Sb4Se5S, nanosheet | PBEsol | CBM depth below vacuum 4.7 eV
Sn2ZrPtS4Se4, nanosheet | PBE0@PBE | CBM depth below vacuum 5.0 eV
GeSc2SeTe3, nanosheet, biaxially strained in plane by -0.5% | PBE (remark: doubtful) | CBM depth below vacuum 4.6 eV
WTe2, nanosheet, in-plane uniaxial ε = -1.6%, ⊥ shortest lattice translation | PBEsol | CBM depth below vacuum 3.5 eV
GeSe, nanosheet, biaxially strained in plane by +2% | PBE | CBM depth below vacuum 3.5 eV
WMoS4, nanosheet | PBE | CBM depth below vacuum 4.1 eV
GeSb2Te4, nanosheet | SCAN | CBM depth below vacuum 4.3 eV
SnScSbSe4, nanosheet | r2SCAN (remark: doubtful) | CBM depth below vacuum 4.1 eV
Hf3TiSe8, nanosheet, in-plane uniaxial ε = +0.5%, ⊥ shortest lattice translation | rev-vdW-DF2 | CBM depth below vacuum 5.4 eV
In3GaS4, nanosheet, biaxially strained in plane by -1% | HSE03 (remark: doubtful) | CBM depth below vacuum 4.1 eV
InGaSSe, nanosheet, in-plane uniaxial ε = +1.2%, ⊥ shortest lattice translation | r2SCAN | CBM depth below vacuum 4.6 eV
WS2, nanosheet, biaxially strained in plane by +1% | HSE06 | CBM depth below vacuum 4.0 eV
SnCdO2, nanosheet | revPBE+D3(BJ) (remark: doubtful) | CBM depth below vacuum 1.8 eV
Pb2SSe, sheet | LAK (remark: doubtful) | CBM depth below vacuum 2.6 eV
CdMgCl4, nanosheet | PBE | CBM depth below vacuum 3.8 eV
CdBr2, nanosheet, keeping the CdCl2 lattice | HSE06 | CBM depth below vacuum 3.1 eV
MnI2, sheet, +1% uniaxial strain along a shortest lattice vector | PBEsol | CBM depth below vacuum 4.2 eV
SnGeS2, nanosheet, in-plane uniaxial ε = -0.75%, ⊥ shortest lattice translation | LDA | CBM depth below vacuum 4.1 eV
PtSSe, nanosheet | PBEsol (remark: doubtful) | CBM depth below vacuum 4.8 eV
InTe, sheet | PBEsol | CBM depth below vacuum 3.9 eV
In3GaSe3S, nanosheet, biaxially strained in plane by +1.5% | MS2 | CBM depth below vacuum 4.6 eV
CdMnCl4, nanosheet, in-plane uniaxial ε = -1%, ⊥ shortest lattice translation | HSE06 | CBM depth below vacuum 3.1 eV
BiInSe3, nanosheet, biaxially strained in plane by -1.6% | HSE06@PBE (remark: doubtful) | CBM depth below vacuum 4.7 eV
PtS2, nanosheet | SCAN | CBM depth below vacuum 4.5 eV
AlBAs2, nanosheet | PBE | CBM depth below vacuum 3.8 eV
BiSbSe2Te, nanosheet, biaxially strained in plane by +2% | SCAN | CBM depth below vacuum 5.1 eV
WMoSeS2Te, nanosheet | HSE06@PBE (remark: doubtful) | CBM depth below vacuum 4.1 eV
Ge2SiP3, nanosheet, biaxially strained in plane by +4.5% | PBE+D3(BJ) | CBM depth below vacuum 4.4 eV
As2Se3, sheet, +0.8% uniaxial strain along a shortest lattice vector | HSE06@PBE | CBM depth below vacuum 3.4 eV
MoS2, nanosheet, biaxially strained in plane by +1% | PBEsol | CBM depth below vacuum 4.3 eV
Bi2S3, nanosheet | LDA | CBM depth below vacuum 5.5 eV
MoSeTe, nanosheet, biaxially strained in plane by +1.2% | r2SCAN | CBM depth below vacuum 4.1 eV